Ga7AlP2Sb6 [Cm] was studied in HSE06, where its computed gap between the highest occupied and lowest unoccupied levels equals 0.029 eV.
Within r²SCAN, a neutral Ge vacancy (next to 4 Si) in SiGe [R3] (32-atom cell) is found to have a computed gap between the highest occupied and lowest unoccupied levels of 0.000 eV.
Within PBEsol, the neutral V(Ga) defect (site 1 of 2) in In5Ga2PSb6 [Cm] (42-atom host supercell) (remark: doubtful: the moment doesn't fit the electron count, so bands are partly filled on this k-mesh) is found to have a computed gap between the highest occupied and lowest unoccupied levels of 0.000 eV.
Within HSE06, the Hg(In) defect (site 3 of 4) in In2AlPSb2 [P3m1] (sublattice concentration 1/16) is found to have a computed gap between the highest occupied and lowest unoccupied levels of 0.000 eV.
The P(O) defect (3-fold site) in cotunnite hafnia [Pnma] (sublattice concentration 1/16) was studied in r²SCAN+D3(BJ)-ATM, where its computed gap between the highest occupied and lowest unoccupied levels equals 0.955 eV.
The As(O) defect (site 3 of 4) in SrBi2O4 [C2/m] (sublattice concentration 1/16) was studied in DD-r²SCANH, where its computed gap between the highest occupied and lowest unoccupied levels equals 1.741 eV, its cell spin magnetic moment equals 1 μ_B and its largest on-site spin moment equals 0.375 μ_B.
Within PBEsol, the P(N) defect (site 4 of 5) in ScInAl2N4 [R-3m] (with 12.5% phosphorus) is found to have a computed gap between the highest occupied and lowest unoccupied levels of 0.000 eV.
Ag substituting for Zn in chalcopyrite ZnSnAs2 [I-42d] (1 in 8) was studied in PBEsol, where its computed gap between the highest occupied and lowest unoccupied levels equals 0.000 eV.
The Tl(Hg) defect in MgHgZnSe3 [P3m1] (sublattice concentration 1/4) was studied in DD-RSH-CAM, where its computed gap between the highest occupied and lowest unoccupied levels equals 0.000 eV.
TaNbAs2 [Imm2] (in-plane biaxial strain of -2.4%, (001)-oriented, i.e. {001} in the tetragonal setting) was studied in HSEsol, where its computed gap between the highest occupied and lowest unoccupied levels equals 0.000 eV.
F substituting for O (site 3 of 3) in CuTiO3 [P-1] (1 in 18) was studied in HSE06, where its computed gap between the highest occupied and lowest unoccupied levels equals 0.262 eV, its cell spin magnetic moment equals 1 μ_B and its largest on-site spin moment equals 0.743 μ_B.
Within HISS, the P(S) defect (site 5 of 5) in Hf2Zr2S5Se3 [P3m1] (sublattice concentration 1/15) is found to have a computed gap between the highest occupied and lowest unoccupied levels of 0.685 eV.
Within HSE06, the neutral V(Si) defect (site 3 of 3) in SnGe8Si3 [Pm] (24-atom host supercell) is found to have a computed gap between the highest occupied and lowest unoccupied levels of 0.000 eV.
The neutral V(In) defect (site 2 of 2) in InGaAlSb3 [P3m1] (36-atom host supercell) was studied in PBEsol0, where its computed gap between the highest occupied and lowest unoccupied levels equals 0.000 eV.
Within r²SCAN+rVV10, Cd substituting for Na (5-fold site) in Na2MnP2O7 [P-1] (1 in 8) is found to have a computed gap between the highest occupied and lowest unoccupied levels of 0.851 eV.
The neutral V(Si) defect (site 7 of 7) in GeSi7 [Pmn2_1] (32-atom host supercell) was studied in TASK, where its computed gap between the highest occupied and lowest unoccupied levels equals 0.000 eV.